Calculated properties

* interstitial O near the interface of SiO2 on Si(001) under 1.5% biaxial compression, 1.8 Å into the amorphous SiO2 from interface 1, bonded to 2 Si at charge -1, bonded to 2 Si at charge -2: r2SCAN (remark: one site in one model; shallow levels aren't counted; its rebonding leaves an atom further out short of a bond; the defect moves or rebonds away from this site; a lower state of another sort isn't counted) Fermi-level-independent charge state within the band gap of Si -1 e
* V_O defect in the interface region of HfO<sub>2</sub> on Si(001), 1.1 Å into the amorphous HfO2 from interface 1, the upper (001) face of Si against HfO2: TASK (remark: one site in one model; shallow levels aren't counted) Fermi-level-independent charge state within the band gap of Si 0.00 e
* V_O defect in the interface region of Si<sub>2</sub>N<sub>2</sub>O on Si(001), 4.0 Å into the amorphous Si2N2O from interface 1, at a site bonded to 2 Si: r2SCAN (remark: one site in one model; shallow levels aren't counted) Fermi-level-independent charge state within the band gap of Si 0.00 e
* an N dangling bond (backed by two Si) with added CH3 near the interface of Si4O5N2 on Si(001), 4.5 Å into the amorphous Si4O5N2 from interface 2: r2SCAN (remark: one site in one model; shallow levels aren't counted; a lower structure may be missing) Fermi-level-independent charge state within the band gap of Si 0.00 e
* N vacancy with added O near the Si<sub>3</sub>N<sub>4</sub>/Si(001) interface, 0.3 Å into the amorphous Si3N4 from interface 1: r2SCAN (remark: one site in one model; shallow levels aren't counted; the defect moves or rebonds away from this site; includes a wider rearrangement of the stack; its depth differs with its charge) Fermi-level-independent charge state within the band gap of Si 1 e
* interstitial B near the interface of HfO2/SiO2 on Si(001) (model 2), 0.0 Å into the amorphous SiO2 from interface 3, the second interface of SiO2 with HfO2, bonded to 2 O at charge +3, bonded to 2 Hf + 1 O at charge -1: HSE06 (remark: one site in one model; shallow levels aren't counted; includes a wider rearrangement of the stack; the defect moves or rebonds away from this site; its depth differs with its charge) Fermi-level-independent charge state within the band gap of Si 1 e
* O vacancy near the interfaces of Hf<sub>0.5</sub>Zr<sub>0.5</sub>O<sub>2</sub> over SiO<sub>2</sub> on Si(001), 1.3 Å into the amorphous SiO2 from interface 4, the lower (001) face of Si against SiO2, at a site bonded to 2 Si: TASK (remark: one site in one model; shallow levels aren't counted) Fermi-level-independent charge state within the band gap of Si 0.00 e
* Si on Al's site near the interface of Al2O3 on Si(001), 3.6 Å into the amorphous Al2O3 from interface 2, the lower (001) face of Si against Al2O3, at a site bonded to 4 O: HISS (remark: one site in one model; shallow levels aren't counted; includes a wider rearrangement of the stack) Fermi-level-independent charge state within the band gap of Si 1 e